Computed values

When ZnSe (F-43m) is measured, the electronic permittivity is 6.1 (zincblende) and the refractive index is 2.4 (mean value).
Q: What does PBEsol give for zincblende zinc(II) selenide (remark: doubtful)?
A: The ε∞ (isotropic average) is 7.440 and the orientationally averaged refractive index in the long-wavelength limit is 2.728.